Computed values

At the DFT-LDA level, AgTi₂Zr in No. 123 shows a heat of formation of 0.00 eV per atom.
According to HISS+SOC, HgPb₂SSe₂ in No. 156 (on the lattice of Cd2HgSSe2) (remark: doubtful: a control may not isolate what it is meant to, or may not be quite as described) has a calculated energy band gap of 0.66 eV.
At the HSE06 hybrid DFT level, Nb₂Ta in No. 227 shows a volume of 18.4 Å^3/atom.
At the r²SCAN0 level, Ca4Bi2O in I4/mmm shows a calculated minimum direct band gap of 2.786 eV.
At the r2SCAN meta-GGA level, AlNiPtCo₂Si in No. 24 shows a calculated energy band gap of 0.00 eV.
At the r²SCAN+SOC level, ZnCu₂Au in No. 123 shows a mean density of states in a window of roughly ±0.2 eV centred on E_F of 0.286 states/eV per atom and a mean magnitude of the group velocity on the Fermi surface of 9.354 10⁵ m/s.
At the WC level, HfScAu8Zn2 in P-1 shows a mean density of states in a window of roughly ±0.4 eV centred on E_F of 0.346 states/eV per atom.
At the DFT (PBEsol) level, SnCaTe₂ in No. 166 shows a Debye temperature Θ_D from the average sound velocity of 222.5 K.
According to vdW-DF-cx, IrGe₂ in No. 58 has a mean density of states in a window of roughly ±0.4 eV centred on E_F of 0.414 states/eV per atom.
At the HSE06 hybrid DFT level, AuHg2BSe2S2 in Pmn21 shows an electron band mass of 0.18 m0.
According to optPBE-vdW, Ga₂PtRh₃ in No. 10 has a heat of formation of -0.44 eV per atom.
At the PET-OMat-S (machine-learned potential) level, AuIn3As2Te2 in P-4m2 (at 6 GPa) (remark: without LO-TO splitting) shows a highest Γ-point phonon frequency of 232 cm⁻¹.